First-principles data

When a Ga atom (neighbours O at 1.83, 1.88 and 1.88 Å; H at 1.52 Å; nearest metal Ga at 3.03 Å; 1.52 Å from the defect) at interstitial H (charge -1; as H on metal; nearest metals Ga at 1.5 Å, Ga at 2.9 Å, Ga at 2.9 Å, Ga at 3.0 Å and Ga at 3.0 Å) in Ga2O3 with an amorphous structure is calculated with HSE06 ΔSCF on r2SCAN geometries (remark: not checked against measurements; a learned potential made the glass; usually not the lowest form at this charge; includes a lasting rearrangement of the glass; without the cell's charged background, about 0.2 eV higher per unit of positive charge), the Ga 2p binding energy relative to the average for gallium in the defect-free film is -0.35 eV.
We ran ωB97M-V/SMD//B3LYP-D4 on the process HF + SiF3(SiH3) → SiF4 + SiH4 in the aqueous phase (undissociated molecules at 1 mol/L in pure water, no explicit solvent) (remark: checked against only a few measurements; the continuum hydrates HF too weakly) and found that its free-energy change ΔG from reactants to products at 25 °C is -131.4 kJ/mol and its ΔrE (electronic) is -126.6 kJ/mol.
We ran PBEsol ΔSCF on r2SCAN+rVV10 geometries on a surface Zr atom (bonded to 6 O, and to F and C of the adsorbate; 1.2 Å below the adsorbate-free surface's top heavy atom) beside reacted hexafluorobutadiene (split into C4F4 (on O and Zr) and 2 × F (on Zr)) on pristine monoclinic ZrO2(-111) (coverage 0.75 per nm²) (remark: its lab check passed, but had no case like this; other products may be lower; less sure for a transition metal in a compound) and found that its Zr 3d5/2 BE shift from the substrate signal is -0.01 eV.
When wurtzite AlN with Sb on 4.17% of the cation sites (stress-free, one quasi-random Al46Sb2N48 cell, single domain) is calculated with PBEsol (remark: not checked against measurements), the C11 is 355 GPa, the C12 is 132 GPa, the C13 is 103 GPa, the C33 is 338 GPa and the C44 is 94 GPa.
We ran CCSD(T)//ωB97X-D3(BJ) on the gas-phase dissociative ionization e⁻ + B(SiMe3)Cl2 → B(SiMe3)Cl + Cl⁺ + 2 e⁻ (remark: not checked against measurements) and found that its thermochemical onset at 0 K is 17.97 eV.
When the reaction Ir(CH2CHCH2)(CO)3* → Ir(CH2CHCH2)(CO)2* + CO* on Al/Ir-terminated IrAl(110) is calculated with r2SCAN+rVV10//rev-vdW-DF2 (remark: the same calculation in rev-vdW-DF2 missed its lab check), the forward activation barrier from the adsorbed reactant is 0.50 eV and the transition-state energy referenced to the vapour-phase reactant is -3.56 eV.
We ran PBEsol on rock salt Al0.67Sc0.33N with Ti on 18.8% of the cation sites and compensating vacancies on 6.25% of the cation sites (stress-free, one quasi-random Al20Sc16Ti9N48 cell) (remark: not checked against measurements) and found that its a lattice parameter is 4.247 angstrom.
We ran CCSD(T)//PBE0-D3(BJ) on the gas-phase reaction GeCl3(NHtBu) → GeCl3(NH2) + Me2C=CH2 (remark: not checked against measurements) and found that its one-step enthalpic barrier at 298 K is 273.0 kJ/mol.